Calculated properties

1. MnRh2Ga in Fm-3m, -1.5% uniaxial strain along [001]: MACE-MPA-0 (machine-learned potential) energy difference ΔE with respect to the unstrained lattice 1.476 meV/atom, tension-positive uniaxial stress -2.324 GPa
2. Zr3SSe5 in P3m1, +1% (0001) biaxial strain: rVV10 energy difference ΔE with respect to the unstrained lattice 2.024 meV/atom, mean biaxial stress (tension positive) 1.249 GPa
3. tungsten ditelluride in R3m, +3% (0001) biaxial strain: r2SCAN+rVV10 energy difference ΔE with respect to the unstrained lattice 21.46 meV/atom, mean biaxial stress (tension positive) 4.283 GPa
4. nickel dioxide in P6_3mc, +1.5% (0001) biaxial strain: PET-OMat-S+D3(BJ) (machine-learned potential) energy difference ΔE with respect to the unstrained lattice 4.530 meV/atom, mean biaxial stress (tension positive) 4.776 GPa
5. GeSi10C in P3m1, (11-20)-plane biaxial strain: +1.5%, cell clamped out of plane: MACE-MPA-0 (machine-learned potential) energy difference ΔE with respect to the unstrained lattice 5.017 meV/atom, mean biaxial stress (tension positive) 2.723 GPa
6. In3Ga2AsSb4 in R3m, uniaxially strained by -1.5% along [0001]: PET-OMAD-S (machine-learned potential) energy difference ΔE with respect to the unstrained lattice 1.584 meV/atom, tension-positive uniaxial stress -1.112 GPa
7. MgZn3O4 in P3m1, +2.25% uniaxial strain along [0001]: CHGNet 0.3.0 (machine-learned potential) energy difference ΔE with respect to the unstrained lattice 2.008 meV/atom, tension-positive uniaxial stress 2.440 GPa
8. Tl2HgSiSe4 in I-42m, sheared by +3.6% between the [110] and [001] axes: DFT-PBEsol energy difference ΔE with respect to the unstrained lattice 0.902 meV/atom, shear component of the stress tensor 0.312 GPa
9. GaAlBiSb in Cc, +3% shear strain between [001] and [010]: DFT-PBEsol energy difference ΔE with respect to the unstrained lattice 2.322 meV/atom, shear component of the stress tensor 0.837 GPa
10. CdI2-type hafnium disulfide, +1% (0001) biaxial strain: DFT (LDA) energy difference ΔE with respect to the unstrained lattice 2.342 meV/atom, mean biaxial stress (tension positive) 1.789 GPa
11. TaNO in C2/m, -4.5% uniaxial strain along [001], other dimensions held: DFT (r2SCAN) energy difference ΔE with respect to the unstrained lattice 40.27 meV/atom, tension-positive uniaxial stress -22.03 GPa
12. Sc3CoIn2 in P4/mmm, +2.4% biaxial strain in the (110) plane, other dimensions held: DFT (r2SCAN) (remark: doubtful) energy difference ΔE with respect to the unstrained lattice 13.38 meV/atom
13. Cu2InGaTe4 in I-42m, +0.5% biaxial strain in the (001) plane: PET-MAD-S 1.6 (machine-learned potential) energy difference ΔE with respect to the unstrained lattice 0.255 meV/atom, mean biaxial stress (tension positive) 0.282 GPa
14. RbHS in Cmcm, -1% biaxial strain in the (001) plane: r2SCAN+D3(BJ) energy difference ΔE with respect to the unstrained lattice 0.368 meV/atom, mean biaxial stress (tension positive) -0.238 GPa
15. Li2PbGeS4 in I-42m, uniaxially strained by -2.4% along [001]: DFT (r2SCAN) energy difference ΔE with respect to the unstrained lattice 1.287 meV/atom, tension-positive uniaxial stress -0.865 GPa
16. Mg3ZnO4 in P4/mmm, uniaxially strained by -4.5% along [100]: DFT (LDA) energy difference ΔE with respect to the unstrained lattice 19.96 meV/atom, tension-positive uniaxial stress -15.77 GPa
17. Cs3K2AgSb2 in R-3m, -1.5% (0001) biaxial strain: DFT-PBEsol energy difference ΔE with respect to the unstrained lattice 2.326 meV/atom, mean biaxial stress (tension positive) -0.640 GPa
18. zirconium disulfide in P6_3mc, -3% (0001) biaxial strain: DFT (LDA) energy difference ΔE with respect to the unstrained lattice 22.11 meV/atom, mean biaxial stress (tension positive) -5.874 GPa
19. Ga3Al2P2Sb3 in R3m, +0.5% (0001) biaxial strain: DFT-PBEsol energy difference ΔE with respect to the unstrained lattice 0.547 meV/atom, mean biaxial stress (tension positive) 0.694 GPa
20. Al5As2P3 in R3m, -0.75% (0001) biaxial strain: DFT-PBEsol energy difference ΔE with respect to the unstrained lattice 1.331 meV/atom, mean biaxial stress (tension positive) -1.342 GPa
21. wurtzite aluminum antimonide in P6_3mc, +1.5% (0001) biaxial strain: DFT (r2SCAN) energy difference ΔE with respect to the unstrained lattice 5.231 meV/atom, mean biaxial stress (tension positive) 1.840 GPa
22. Al4NPAs2 in P-42m, -2% (001) biaxial strain: MS2 energy difference ΔE with respect to the unstrained lattice 7.410 meV/atom, mean biaxial stress (tension positive) -3.287 GPa
23. Si7C in Amm2, sheared by +3.38% between the [100] and [001] axes: HSEsol energy difference ΔE with respect to the unstrained lattice 5.394 meV/atom, shear component of the stress tensor 2.999 GPa
24. ZnCdSSe in Cm, -0.5% (001) biaxial strain: BLYP+D3(BJ) energy difference ΔE with respect to the unstrained lattice 0.295 meV/atom, mean biaxial stress (tension positive) -0.390 GPa
25. HfO2 in Pca21, -4.5% uniaxial strain along [001]: vdW-DF3-opt2 energy difference ΔE with respect to the unstrained lattice 22.93 meV/atom, tension-positive uniaxial stress -13.54 GPa
26. NaH2N in P-42_1m, -1% (001) biaxial strain: PET-OMat-S+D3(BJ) (machine-learned potential) energy difference ΔE with respect to the unstrained lattice 0.405 meV/atom, mean biaxial stress (tension positive) -0.694 GPa
27. lithium oxide in Pnma, +1.2% (001) biaxial strain: DFT-PBEsol energy difference ΔE with respect to the unstrained lattice 1.209 meV/atom, mean biaxial stress (tension positive) 2.077 GPa
28. GaAl3BP5 in R3m, +2% (0001) biaxial strain: r2SCAN+rVV10 energy difference ΔE with respect to the unstrained lattice 9.340 meV/atom, mean biaxial stress (tension positive) 3.897 GPa
29. zinc aluminum selenide in I-42m, (110)-plane biaxial strain: +2%, cell clamped out of plane: PET-MAD-S 1.6+D3(BJ) (machine-learned potential) energy difference ΔE with respect to the unstrained lattice 6.965 meV/atom, mean biaxial stress (tension positive) 2.234 GPa
30. KTaO3 in Pm-3m, -0.75% biaxial strain in the (110) plane: WC energy difference ΔE with respect to the unstrained lattice 1.907 meV/atom, mean biaxial stress (tension positive) -3.210 GPa
31. BeZnSeTe in Pmm2, +1.5% uniaxial strain along [001]: DFT (r2SCAN) energy difference ΔE with respect to the unstrained lattice 1.041 meV/atom, tension-positive uniaxial stress 1.022 GPa
32. scheelite-type strontium tungstate, [110] axis strained by +1.6%, remaining dimensions unchanged: PET-MAD-S 1.6 (machine-learned potential) energy difference ΔE with respect to the unstrained lattice 1.523 meV/atom, tension-positive uniaxial stress 2.038 GPa